Relaxed structures from a DFT study of Si on C's site at the 30° Shockley partial in C (Fd-3m)

They can include metastable forms and reference structures, such as a clean host or a free molecule. Learned potentials proposed many of the starting structures, and made any amorphous part.

The defect in the dipole's cell (C575Si), relaxed in r2SCAN:
576
Lattice="13.4648 -12.3769 0.6472 12.7765 12.3769 -0.4994 0 0 10.0687" pbc="T T T"
C 7.861 4.346 -0.156
C 7.861 5.903 -0.171
C 10.814 3.85 -0.056
C 16.619 4.386 -0.077
C 12.258 5.908 -0.052
C 16.61 5.915 -0.087
C 9.332 6.426 -0.106
C 18.055 6.433 -0.129
C 9.347 7.98 -0.087
C 9.403 1.78 -0.024
C 13.774 1.801 0.011
C 10.848 2.309 -0.017
C 15.209 2.323 -0.012
C 15.18 3.862 -0.045
C 12.268 4.367 -0.044
C 13.712 6.422 -0.049
C 13.722 7.961 -0.033
C 10.825 8.486 -0.037
C 15.172 8.471 -0.043
C 10.878 10.031 0.021
C 15.196 10.01 -0.006
C 12.342 10.545 0.041
C 8.116 -0.294 0.133
C 12.396 -0.261 0.084
C 9.508 0.236 0.075
C 8.142 -1.854 0.205
C 16.811 -1.787 0.179
C 18.378 -4.365 0.308
C 6.736 -3.941 0.311
C 6.735 -2.455 0.302
C 5.28 -4.428 0.374
C 19.853 -3.837 0.379
C 19.842 -2.248 0.385
C 3.853 -1.86 0.469
C 21.388 -1.762 0.612
C 3.886 -0.283 0.561
C 2.505 0.25 0.625
C 2.629 1.814 0.743
C 25.884 -0.262 0.768
C 24.467 0.27 0.804
C 4.129 2.315 0.805
C 21.509 -0.211 0.872
C 4.161 3.861 0.864
C 21.669 2.393 0.994
C 21.682 3.915 1.009
C 5.644 4.355 0.978
C 7.123 6.44 1.045
C 20.231 1.909 1.115
C 8.609 3.837 1.14
C 18.787 4.415 1.11
C 18.782 5.933 1.106
C 6.026 -0.438 1.201
C 7.183 1.742 1.155
C 15.945 1.816 1.248
C 8.64 2.291 1.188
C 17.372 2.351 1.204
C 13.003 3.854 1.224
C 17.349 3.884 1.171
C 10.072 4.363 1.18
C 14.449 4.372 1.214
C 10.065 5.911 1.17
C 14.438 5.909 1.205
C 11.529 6.423 1.201
C 15.885 6.424 1.185
C 11.542 7.967 1.221
C 15.891 7.955 1.195
C 13.005 8.479 1.237
C 14.572 -0.254 1.332
C 18.889 -0.199 1.318
C 11.656 0.251 1.332
C 16.003 0.271 1.305
C 11.593 1.794 1.266
C 13.035 2.314 1.257
C 13.043 10.023 1.282
C 14.497 10.537 1.282
C 11.752 -10.539 1.387
C 13.208 -10.026 1.388
C 13.24 -8.484 1.43
C 14.702 -7.975 1.447
C 13.231 -3.859 1.441
C 13.193 -2.317 1.408
C 10.286 -1.816 1.417
C 14.631 -1.799 1.401
C 10.226 -0.273 1.359
C 7.347 0.201 1.351
C 10.351 -7.957 1.471
C 10.353 -6.426 1.48
C 14.711 -6.431 1.465
C 11.8 -5.912 1.46
C 16.175 -5.92 1.496
C 11.787 -4.375 1.451
C 16.165 -4.372 1.485
C 8.886 -3.882 1.495
C 17.628 -3.85 1.526
C 8.86 -2.345 1.463
C 17.591 -2.301 1.482
C 6.01 -1.91 1.55
C 19.057 -1.752 1.53
C 20.214 0.436 1.464
C 19.118 -6.455 1.62
C 7.456 -5.934 1.559
C 7.45 -4.416 1.555
C 20.596 -4.368 1.686
C 4.558 -3.916 1.657
C 4.574 -2.393 1.672
C 22.081 -3.869 1.802
C 4.738 0.212 1.794
C 22.116 -2.319 1.864
C 23.621 -1.819 1.927
C 1.786 -0.271 1.866
C 0.368 0.259 1.902
C 23.742 -0.253 2.043
C 22.359 0.28 2.106
C 4.865 1.763 2.059
C 22.391 1.858 2.197
C 6.386 2.244 2.303
C 6.385 3.82 2.286
C 20.959 4.427 2.291
C 7.857 5.915 2.34
C 19.503 2.454 2.362
C 19.502 3.94 2.353
C 7.859 4.35 2.357
C 16.621 4.387 2.44
C 16.611 5.917 2.43
C 9.329 6.43 2.409
C 18.057 6.433 2.388
C 9.341 7.984 2.429
C 18.119 0.294 2.53
C 9.394 1.778 2.496
C 13.776 1.802 2.527
C 18.093 1.856 2.458
C 10.845 2.306 2.501
C 15.211 2.324 2.504
C 10.813 3.849 2.461
C 15.181 3.863 2.472
C 12.267 4.366 2.473
C 12.258 5.908 2.464
C 13.713 6.422 2.468
C 13.724 7.963 2.483
C 10.818 8.488 2.479
C 15.177 8.474 2.473
C 10.857 10.033 2.531
C 15.21 10.015 2.509
C 13.914 -10.55 2.632
C 12.402 -0.261 2.6
C 16.725 -0.239 2.587
C 9.468 0.237 2.606
C 13.833 0.259 2.579
C 12.33 10.546 2.555
C 11.05 -10.012 2.673
C 15.386 -10.036 2.656
C 11.071 -8.474 2.709
C 15.423 -8.493 2.706
C 12.521 -7.965 2.699
C 12.527 -6.426 2.714
C 13.981 -5.915 2.718
C 9.616 -4.386 2.742
C 13.968 -4.373 2.709
C 11.055 -3.865 2.709
C 15.421 -3.858 2.72
C 11.022 -2.325 2.677
C 15.381 -2.314 2.681
C 8.119 -1.836 2.727
C 12.455 -1.805 2.653
C 16.828 -1.787 2.687
C 8.024 -0.303 2.661
C 16.899 -7.99 2.755
C 8.183 -6.435 2.794
C 16.91 -6.438 2.773
C 9.628 -5.917 2.752
C 18.382 -5.927 2.84
C 18.379 -4.363 2.822
C 6.717 -3.899 2.833
C 6.702 -2.354 2.824
C 5.278 -4.419 2.892
C 19.856 -3.834 2.891
C 19.856 -2.262 2.866
C 3.888 -1.859 2.983
C 21.4 -1.778 3.112
C 3.991 -0.302 3.065
C 2.553 0.245 3.124
C 20.269 0.433 3.173
C 25.871 -0.262 3.293
C 21.583 -0.221 3.322
C 24.45 0.269 3.33
C 2.641 1.81 3.254
C 4.135 2.307 3.316
C 4.163 3.858 3.377
C 20.256 1.905 3.538
C 21.678 2.398 3.491
C 21.686 3.917 3.52
C 5.645 4.353 3.492
C 18.787 4.415 3.636
C 18.782 5.934 3.63
C 7.122 6.44 3.56
C 7.161 1.734 3.681
C 8.633 2.284 3.705
C 17.371 2.351 3.72
C 8.605 3.833 3.655
C 13.003 3.854 3.741
C 17.348 3.884 3.69
C 10.07 4.36 3.695
C 14.449 4.372 3.731
C 10.064 5.909 3.685
C 14.438 5.908 3.722
C 11.529 6.423 3.716
C 15.884 6.423 3.702
C 11.542 7.967 3.735
C 15.889 7.953 3.713
C 18.964 -0.198 3.756
C 11.66 0.251 3.841
C 15.995 0.27 3.827
C 11.594 1.795 3.781
C 15.944 1.816 3.768
C 13.036 2.314 3.773
C 13.006 8.479 3.751
C 13.044 10.022 3.792
C 14.5 10.537 3.792
C 11.747 -10.54 3.907
C 13.205 -10.026 3.907
C 13.238 -8.484 3.948
C 13.193 -2.318 3.923
C 10.288 -1.816 3.929
C 14.631 -1.8 3.914
C 10.233 -0.272 3.867
C 14.568 -0.254 3.854
C 7.27 0.199 3.935
C 10.352 -7.955 3.986
C 14.701 -7.974 3.964
C 10.354 -6.425 3.997
C 14.711 -6.43 3.982
C 11.8 -5.912 3.977
C 16.175 -5.919 4.012
C 11.787 -4.375 3.968
C 16.165 -4.37 4.001
C 8.887 -3.882 4.006
C 13.231 -3.859 3.957
C 17.63 -3.847 4.038
C 8.862 -2.346 3.975
C 17.596 -2.294 3.985
C 19.076 -1.742 3.996
C 19.118 -6.456 4.134
C 7.456 -5.935 4.069
C 7.451 -4.416 4.062
C 20.593 -4.366 4.202
C 4.554 -3.92 4.179
C 4.564 -2.401 4.208
C 5.984 -1.907 4.16
C 22.077 -3.867 4.323
C 22.11 -2.314 4.384
C 23.608 -1.814 4.446
C 1.797 -0.272 4.37
C 4.659 0.218 4.377
C 0.378 0.259 4.407
C 5.97 -0.435 4.524
C 23.694 -0.249 4.576
C 22.254 0.3 4.634
C 4.843 1.772 4.587
C 22.356 1.857 4.716
C 6.378 2.255 4.823
C 6.382 3.82 4.803
C 20.962 4.418 4.807
C 19.536 2.354 4.873
C 19.522 3.898 4.866
C 7.861 4.344 4.87
C 7.862 5.899 4.85
C 16.61 5.915 4.948
C 9.332 6.425 4.924
C 18.055 6.433 4.905
C 9.347 7.98 4.944
C 18.198 0.323 5.021
C 9.403 1.78 5.01
C 13.774 1.801 5.044
C 18.111 1.845 4.962
C 10.848 2.309 5.017
C 15.209 2.323 5.021
C 10.814 3.85 4.977
C 15.18 3.862 4.989
C 12.268 4.367 4.99
C 16.619 4.386 4.957
C 12.258 5.908 4.981
C 13.712 6.422 4.985
C 13.722 7.961 5
C 10.824 8.486 4.992
C 15.172 8.471 4.991
C 10.874 10.031 5.039
C 15.196 10.01 5.027
C 13.918 -10.55 5.145
C 12.396 -0.261 5.118
C 16.756 -0.237 5.084
C 9.508 0.236 5.11
C 13.827 0.258 5.097
C 12.34 10.546 5.064
C 11.036 -10.017 5.191
C 15.389 -10.038 5.17
C 11.065 -8.476 5.226
C 15.424 -8.494 5.22
C 12.519 -7.967 5.216
C 12.526 -6.427 5.231
C 13.981 -5.915 5.235
C 13.968 -4.373 5.225
C 11.054 -3.864 5.227
C 15.421 -3.857 5.235
C 11.021 -2.325 5.194
C 15.376 -2.311 5.188
C 8.142 -1.854 5.24
C 12.455 -1.805 5.171
C 16.815 -1.786 5.188
C 8.116 -0.294 5.167
C 16.899 -7.993 5.27
C 8.181 -6.434 5.311
C 16.909 -6.44 5.289
C 9.626 -5.917 5.269
C 9.614 -4.385 5.259
C 18.375 -4.365 5.337
C 6.736 -3.941 5.346
C 6.735 -2.455 5.337
C 19.828 -2.24 5.346
C 18.38 -5.931 5.355
C 5.281 -4.428 5.408
C 19.846 -3.837 5.404
C 3.853 -1.86 5.503
C 21.383 -1.763 5.639
C 3.885 -0.283 5.595
C 2.505 0.25 5.658
C 25.883 -0.263 5.797
C 24.465 0.27 5.833
C 2.628 1.813 5.776
C 4.129 2.313 5.838
C 21.506 -0.212 5.906
C 4.159 3.858 5.897
C 21.668 2.394 6.026
C 21.682 3.915 6.041
C 5.642 4.351 6.01
C 20.231 1.908 6.149
C 18.788 4.414 6.144
C 18.783 5.932 6.14
C 7.132 6.415 6.063
C 6.026 -0.438 6.236
C 7.183 1.742 6.189
C 8.639 2.291 6.221
C 17.373 2.347 6.233
C 8.609 3.837 6.173
C 17.35 3.882 6.203
C 10.072 4.362 6.213
C 14.449 4.372 6.248
C 10.065 5.91 6.203
C 14.438 5.909 6.239
C 11.529 6.423 6.234
C 15.885 6.423 6.219
C 15.89 7.955 6.229
C 18.864 -0.169 6.307
C 16.003 0.272 6.336
C 11.593 1.794 6.3
C 15.946 1.815 6.28
C 13.035 2.314 6.292
C 13.003 3.854 6.258
C 11.543 7.968 6.253
C 13.005 8.479 6.27
C 13.042 10.023 6.312
C 14.496 10.537 6.314
C 11.752 -10.539 6.418
C 13.208 -10.027 6.421
C 13.196 -2.317 6.44
C 14.636 -1.798 6.43
C 18.963 -1.679 6.417
C 10.227 -0.273 6.394
C 14.573 -0.254 6.364
C 7.347 0.201 6.385
C 11.657 0.251 6.367
C 13.239 -8.484 6.464
C 10.351 -7.957 6.504
C 14.701 -7.976 6.48
C 10.354 -6.425 6.514
C 14.711 -6.431 6.498
C 11.8 -5.912 6.494
C 16.174 -5.923 6.529
C 11.787 -4.375 6.485
C 16.165 -4.372 6.518
C 8.886 -3.882 6.53
C 13.233 -3.859 6.474
C 8.861 -2.345 6.498
C 17.559 -2.287 6.479
C 10.287 -1.816 6.451
C 20.21 0.434 6.489
C 19.116 -6.465 6.65
C 7.456 -5.935 6.593
C 7.451 -4.416 6.59
C 17.626 -3.851 6.552
C 6.009 -1.91 6.584
C 20.607 -4.419 6.709
C 4.558 -3.916 6.691
C 4.574 -2.393 6.706
C 22.092 -3.879 6.839
C 4.738 0.212 6.828
C 22.163 -2.316 6.897
C 23.643 -1.82 6.945
C 1.785 -0.272 6.899
C 0.367 0.259 6.935
C 23.748 -0.25 7.072
C 22.369 0.298 7.136
C 4.864 1.763 7.093
C 22.395 1.866 7.227
C 6.386 2.244 7.338
C 6.385 3.818 7.321
C 20.959 4.426 7.325
C 19.504 2.452 7.397
C 19.503 3.939 7.388
C 7.861 4.346 7.392
C 7.863 5.905 7.377
C 9.333 6.425 7.445
C 18.057 6.433 7.423
C 9.394 1.779 7.53
C 18.092 1.856 7.494
C 10.845 2.306 7.535
C 15.212 2.323 7.538
C 10.813 3.849 7.495
C 15.182 3.862 7.506
C 12.267 4.367 7.507
C 16.622 4.384 7.474
C 12.258 5.909 7.498
C 16.612 5.915 7.465
C 13.713 6.422 7.502
C 9.349 7.979 7.466
C 13.724 7.963 7.517
C 10.824 8.487 7.514
C 15.177 8.474 7.508
C 15.208 10.015 7.543
C 12.403 -0.261 7.634
C 16.722 -0.235 7.621
C 9.468 0.238 7.64
C 13.835 0.258 7.614
C 18.113 0.301 7.561
C 13.777 1.801 7.561
C 10.868 10.032 7.567
C 12.334 10.546 7.59
C 13.913 -10.551 7.666
C 11.052 -10.009 7.705
C 15.385 -10.038 7.69
C 11.072 -8.472 7.742
C 15.421 -8.497 7.74
C 12.522 -7.964 7.733
C 12.528 -6.425 7.748
C 13.97 -4.372 7.743
C 11.056 -3.865 7.744
C 11.024 -2.325 7.711
C 15.382 -2.312 7.715
C 12.458 -1.805 7.688
C 16.823 -1.781 7.719
C 8.024 -0.302 7.695
C 16.894 -7.997 7.789
C 16.903 -6.451 7.807
C 8.184 -6.435 7.828
C 9.628 -5.917 7.786
C 13.982 -5.914 7.752
C 9.617 -4.386 7.776
C 15.423 -3.857 7.755
C 8.119 -1.836 7.761
C 18.366 -5.949 7.873
C 5.278 -4.42 7.926
C 18.369 -4.402 7.859
C 19.863 -3.996 7.931
C 6.717 -3.899 7.867
C 6.702 -2.354 7.858
Si 19.895 -2.234 7.857
C 3.887 -1.86 8.017
C 3.99 -0.303 8.099
C 21.567 -1.718 8.196
C 2.552 0.245 8.158
C 20.277 0.427 8.217
C 25.873 -0.262 8.327
C 2.64 1.809 8.288
C 21.629 -0.188 8.368
C 24.455 0.27 8.365
C 4.134 2.306 8.351
C 4.162 3.855 8.412
C 21.68 2.4 8.526
C 5.644 4.35 8.529
C 20.256 1.903 8.573
C 21.687 3.918 8.555
C 7.131 6.421 8.611
C 7.161 1.735 8.716
C 8.633 2.285 8.741
C 8.605 3.834 8.693
C 17.349 3.882 8.727
C 10.071 4.36 8.731
C 18.787 4.414 8.671
C 10.065 5.908 8.721
C 18.782 5.933 8.665
C 15.884 6.422 8.737
C 15.888 7.953 8.748
C 18.945 -0.183 8.821
C 11.595 1.795 8.815
C 15.944 1.815 8.804
C 13.036 2.314 8.808
C 17.371 2.348 8.759
C 13.003 3.854 8.775
C 14.449 4.371 8.765
C 14.438 5.908 8.756
C 11.529 6.422 8.752
C 11.544 7.967 8.771
C 13.006 8.479 8.787
C 13.044 10.022 8.829
C 14.5 10.537 8.828
C 11.748 -10.539 8.941
C 13.206 -10.026 8.941
C 10.234 -0.271 8.901
C 14.57 -0.254 8.891
C 11.661 0.251 8.876
C 15.997 0.27 8.866
C 13.238 -8.484 8.982
C 10.353 -7.955 9.021
C 14.7 -7.975 8.999
C 10.355 -6.424 9.031
C 14.711 -6.431 9.017
C 11.801 -5.912 9.012
C 16.174 -5.922 9.048
C 11.788 -4.375 9.002
C 16.166 -4.372 9.038
C 8.887 -3.882 9.041
C 13.232 -3.859 8.992
C 8.862 -2.346 9.009
C 13.196 -2.317 8.959
C 10.288 -1.816 8.963
C 14.634 -1.799 8.952
C 7.27 0.2 8.97
C 7.456 -5.935 9.103
C 7.451 -4.417 9.097
C 17.63 -3.853 9.079
C 17.571 -2.29 9.052
C 19.117 -6.464 9.173
C 4.554 -3.92 9.214
C 4.563 -2.401 9.243
C 5.984 -1.906 9.195
C 18.98 -1.697 9.183
C 20.603 -4.404 9.25
C 22.089 -3.87 9.36
C 22.164 -2.305 9.445
C 1.797 -0.272 9.405
C 4.658 0.218 9.412
C 0.378 0.259 9.443
C 23.635 -1.817 9.504
C 5.97 -0.435 9.559
C 23.706 -0.245 9.618
C 4.843 1.772 9.623
C 22.271 0.316 9.675
C 22.362 1.865 9.755
C 6.382 3.821 9.84
C 20.962 4.418 9.842
C 6.378 2.255 9.859
C 19.535 2.354 9.911
C 19.522 3.898 9.901
C 18.111 1.846 10.013
C 16.757 -0.238 10.13
C 13.828 0.258 10.133
C 18.2 0.322 10.082
C 13.918 -10.55 10.18
C 11.04 -10.013 10.227
C 15.389 -10.038 10.205
C 11.021 -2.325 10.229
C 15.374 -2.311 10.239
C 12.455 -1.805 10.206
C 11.067 -8.475 10.261
C 15.424 -8.494 10.256
C 12.52 -7.966 10.251
C 16.899 -7.993 10.305
C 8.181 -6.435 10.345
C 12.527 -6.426 10.266
C 16.91 -6.44 10.325
C 9.627 -5.917 10.303
C 13.981 -5.915 10.27
C 9.614 -4.385 10.293
C 13.968 -4.373 10.261
C 11.054 -3.864 10.261
C 15.421 -3.857 10.274
C 18.381 -5.93 10.392
